Simulation summary

compound  space group  system  functional  result  observed
Ge4Si2SnTi  P2221  2/2 superlattice  DFT (PBE)  density ρ 4.346 g/cm³; ⟨dNN⟩ 2.477 Å; cell parameter a 6.152 Å; length of lattice vector b 11.24 Å; lattice parameter c 5.674 Å; avg. distance from Sn to its 4 NNs 2.695 Å  -
BaSrO4  Pmmn  2 + 2 superlattice  r2SCAN meta-GGA  density ρ 5.245 g/cm³; ⟨dNN⟩ 1.867 Å; cell parameter a 3.656 Å; length of lattice vector b 6.787 Å; lattice parameter c 7.373 Å; avg. distance from Ba to its 10 NNs 2.753 Å  -
ZrTiCl8  P-1  2 + 2 superlattice  PBE+D3(BJ)  density ρ 2.703 g/cm³; ⟨dNN⟩ 2.325 Å; cell parameter a 6.208 Å; length of lattice vector b 7.289 Å; lattice parameter c 11.72 Å; avg. distance from Ti to its 6 NNs 2.380 Å  -
GePdPtSiTi2  Pmm2  1/1 superlattice  DFT (PBE)  density ρ 7.926 g/cm³; ⟨dNN⟩ 2.557 Å; cell parameter a 4.189 Å; length of lattice vector b 4.197 Å; lattice parameter c 5.935 Å; avg. distance from Pt to its 8 NNs 2.573 Å  -
h-NSc  P63/mmc  -  DFT (PBEsol)  density ρ 3.729 g/cm³; ⟨dNN⟩ 2.131 Å; cell parameter a 3.691 Å; lattice parameter c 4.452 Å; avg. distance from Sc to its 4 NNs 2.155 Å  NSc (cubic, Fm-3m): density 4.21 g/cm³ (theoretical (fully dense) density)
NbRu4TaTi2  P4/mmm  2/2 superlattice  DFT (PBEsol)  density ρ 10.87 g/cm³  -
In2GaAlP4  Pmm2  -  DFT-LDA  density ρ 4.205 g/cm³; ⟨dNN⟩ 2.399 Å; cell parameter a 3.971 Å; length of lattice vector b 7.947 Å; lattice parameter c 5.634 Å; avg. distance from P to its 4 NNs 2.437 Å  -
PbSSeSn  P4/mmm  -  DFT (PBEsol)  density ρ 6.951 g/cm³; ⟨dNN⟩ 2.963 Å; cell parameter a 4.191 Å; lattice parameter c 5.943 Å; avg. distance from S to its 6 NNs 2.966 Å  -